Computed values

(111)-oriented cubic CmPd3 surface (Pm-3m), film thickness 9.4 Å by HSE06 (remark: not the ground state) -> density of states within about 0.2 eV of the Fermi level 0.198 states/eV per atom, spin polarisation near the Fermi level 15.47 %, largest spin moment on one atom 6.831 μB
Sc2Ga3AlN6 (C2/m), C substituting for N (next to 2 Al, 1 Ga and 3 Sc), 1 in 18 by PET-OMAD-S+D3(BJ) (machine-learned potential) -> substitution energy 3.82 eV
La2Pd4AgSb3 (C222), Bi substituting for Sb (5-fold site), 1 in 9 by r2SCAN -> substitution energy 0.75 eV
La2W2O9 (P-1) by DD-r²SCANH -> calculated widest gap near the Fermi level 5.455 eV, calculated gap between filled and empty levels 5.455 eV
CaHgI2 (R-3m), (11-20) surface, 6.6 Å film by N12 -> ionization energy 5.57 eV
orthorhombic YZr5Zn6 (Immm), neutral Zn-site vacancy (V_Zn) (next to 1 Y, 6 Zn and 7 Zr), 24-atom supercell, referenced to the pure elements by SevenNet-0 (machine-learned potential) -> formation energy 1.52 eV
monoclinic Cs2CeIBr5 (Cm) by SevenNet-l3i5 (machine-learned potential) -> formation energy -1.80 eV per atom
MgHf2Ga9 (P4/mmm), neutral Hf vacancy, 24-atom cell by PBEsol -> mean outward shift of the defect site's first shell of neighbours -0.083 Å, largest shift of a host atom 0.127 Å
NbPt3, (100) film, about 9 Å thick, with Au for the outermost Pt by HSE03 -> work function 5.09 eV
monoclinic Sc4AsSb2Bi (P2/m), neutral As-on-Bi antisite (As_Bi), 32-atom host supercell by HSE12 -> density of states within about 0.4 eV of the Fermi level 0.101 states/eV per atom
rhombohedral ZnV2O4 (R3m), neutral O-site vacancy (v_O) (site 4 of 4), 28-atom host supercell by HSE03 -> calculated widest gap near the Fermi level 1.621 eV, calculated gap between filled and empty levels 1.621 eV, net spin moment of the cell 16 μB, largest spin moment on one atom 1.944 μB
InBr (Cmcm), Zn substituting for In, 1 in 12 by PBEsol (remark: doubtful) -> net spin moment of the cell 0.270 μB, largest spin moment on one atom 0.053 μB
SnGe5C2 (Cm), P substituting for C (next to 4 Ge), 1 in 8 by r2SCAN -> substitution energy -1.47 eV
cubic RhPdAgIn (F-43m), Li-on-Pd substitution (Li_Pd), 1 in every 8 substituted by PBEsol -> density of states within about 0.4 eV of the Fermi level 0.339 states/eV per atom
tetragonal In2SiS (P-4m2) by PET-OMAD-S+D3(BJ) (machine-learned potential) -> elastic constant C44 30.21 GPa, Poisson's ratio (Hill average) 0.326, longitudinal speed of sound in a polycrystal 4.224 km/s, transverse speed of sound in a polycrystal 2.146 km/s, elastic Debye temperature 241.7 K
hexagonal Pd6InSb (P-6m2), neutral Pd-site vacancy (V_Pd) (site 1 of 2), 24-atom host supercell by BLYP -> density of states within about 0.4 eV of the Fermi level 0.436 states/eV per atom
monoclinic Y6ZnSe5 (C2/m), neutral interstitial Zn (Zn_i), 36-atom supercell, referenced to the pure elements by LDA (remark: doubtful: it includes the strain energy of another functional's geometry) -> formation energy 2.07 eV
LaNi2Ag3 (P6/mmm), Mn substituting for Ni, 1 in 12 by r2SCAN -> lattice constant a 5.410 Å, lattice constant c 4.345 Å, mean distance from the doped site to its 6 nearest neighbours 2.756 Å, change in volume per atom 1.349 %
(110)-oriented tetragonal VRuCoGa surface (P4mm), film thickness 4.2 Å by PBEsol -> magnetic moment 0.00 μB per atom
tetragonal KAu2AsO4 (I-42m) by LDA -> volume 14.3 Å³ per atom
PdPb2, slab cut parallel to the (100) plane, thickness ~14 Å, Sn replacing the outermost Pb atoms by TM -> work function 4.26 eV
(101)-oriented tetragonal Lu2MoO6 surface (I-42m), film thickness 15.4 Å by mBEEF -> ionization energy 7.01 eV
(110)-oriented tetragonal Pb2CdSnTe4 surface (P4mm), film thickness 9.5 Å by r2SCAN -> calculated smallest direct gap 0.652 eV
monoclinic In4GaAl3N8 (Cm), neutral Al-site vacancy (V_Al) (site 2 of 3), 32-atom host supercell by SCAN+rVV10 (remark: doubtful: the cell, or its vacuum, may be too small for this result) -> net spin moment of the cell 0.999 μB, largest spin moment on one atom 0.574 μB